Computed values

[SevenNet-l3i5 (machine-learned potential)] Nb4Ag (I4/m): softest optical mode frequency at q = 0 (negative if unstable) = 91.96 cm-1
[r²SCAN+D3(BJ)] Zn3Bi2S2Cl8 (C2/m): ρ = 4.505 g/cc, nearest-neighbor distance averaged over all atoms = 2.535 Å, cell length a = 12.35 Å, b lattice parameter = 7.204 Å, unit cell dimension c = 8.985 Å, lattice parameter β (conventional cell) = 117.5 degrees
[DFT (r2SCAN)] CrPd9Ag2 (P4/mmm), spins alternating (001) planes (remark: doubtful): net spin moment = 0.00 μB per atom
[BEEF-vdW] TiNb2Mo3 (Cmmm), +0.75% biaxial strain in the (010) plane: density of states N(E) averaged over approximately E_F ± 0.2 eV = 1.094 states/eV per atom, strain energy = 0.887 meV per atom, mean in-plane stress (negative in compression) = 1.413 GPa
[DFT (r2SCAN)] In2AgSb (Amm2): mean Fermi velocity ⟨v_F⟩ = 6.176 10⁵ m/s
[EAM (force field)] Ti2Fe3Al (P4/mmm), +2% strain applied along the [001] axis: atomic volume = 14.0 A^3/atom
[DFT (PBEsol)] GdOH (R-3m), (0001) biaxial strain, ε = -1.5%: relative change in the (0001) interplanar spacing = 1.117 %
[DFT (r2SCAN)] Ba2Au4GaGe3 (P-4m2): atomic volume = 22.7 A^3/atom
[DFT (r2SCAN)] Zr3IrCoNiAl3 (P-6), (0001) biaxial strain, ε = +3.6%: atomic volume = 16.5 A^3/atom
[DFT (PBEsol)] CuMoF6 (P3) (remark: doubtful): density of states N(E) averaged over approximately E_F ± 0.4 eV = 0.498 states/eV per atom, spin polarization P close to the Fermi level = 93.47 %, maximum local spin moment = 1.726 μ_B, energy difference ΔE with respect to the R-3 ordered configuration = 87.39 meV per atom
[MS0] Ru3Mo3Ni2 (P4mm): density of states N(E) averaged over approximately E_F ± 0.2 eV = 0.682 states/eV per atom
[MACE-MPA-0 (machine-learned potential)] Cu3Ni (P63/mmc): E_form = 0.02 eV per atom
[PET-OMat-S (machine-learned potential)] Ni5AgP (P4/mmm): shear modulus (VRH average) = 60.91 GPa, modulus of elasticity (Hill average) = 163.3 GPa, elastic stiffness coefficient c11 = 233.7 GPa, elastic stiffness coefficient c12 = 148.9 GPa, elastic stiffness coefficient c13 = 132.4 GPa, elastic stiffness coefficient c33 = 238.3 GPa
[DFT (r2SCAN)] Sr4Bi2O (I4mm): calculated energy band gap = 1.30 eV
[r²SCAN+D3(BJ)] B3N2P (Fmm2), at 3 GPa: longest P–X distance (X = first-shell neighbor) = 1.847 Å, (V − V_0)/V_0 = -7.524 %
[rev-vdW-DF2] PtNb2S6 (C2/m), at 2 GPa: calculated energy band gap = 0.00 eV
[DFT (r2SCAN)] Au7Ni2 (P-31m), uniaxial ε_[1-100] = -1.5%, ε_⊥ = 0: nearest-neighbor distance averaged over all atoms = 2.716 Å, distance from nickel to the closest atom in its first coordination shell = 2.707 Å, longest Ni–X distance (X = first-shell neighbor) = 2.859 Å
[r²SCAN0] AgGaSe2 (P-4m2): calculated energy band gap = 1.93 eV [experimental value: AgGaSe2 (chalcopyrite, I-42d): band gap 1.83 eV (300 K)]
[HISS] ordered Hg0.25Cd0.75Se0.75Te0.25 (P3m1): calculated E_g^dir = 0.763 eV
[hybrid DFT (HSE06)] CsCl-type RuAl, (110) biaxial strain, ε = -0.8%: density of states N(E) averaged over approximately E_F ± 0.2 eV = 0.617 states/eV per atom, mean Fermi velocity ⟨v_F⟩ = 6.822 10⁵ m/s, strain energy = 2.368 meV per atom, mean in-plane stress (negative in compression) = -3.690 GPa
[hybrid DFT (HSE06)] Sn3Ge4Si3 (Imm2), +1.5% biaxial strain in the (001) plane, other dimensions held: nearest-neighbor distance averaged over all atoms = 2.552 Å, distance from silicon to the closest atom in its first coordination shell = 2.490 Å, longest Si–X distance (X = first-shell neighbor) = 2.604 Å
[PET-MAD-S 1.6 (machine-learned potential)] InGa3BAs5 (R3m): bulk modulus B = 69 GPa
[SevenNet-l3i5 (machine-learned potential)] NbAu6Zn (P4/mmm): softest optical mode frequency at q = 0 (negative if unstable) = -31.90 cm-1
[DFT (r2SCAN)] Cu2HgSiSeS2Te (Cm), +1% uniaxial strain along [001] (remark: doubtful): hole eff. mass (directional harmonic avg.) = 0.768 m₀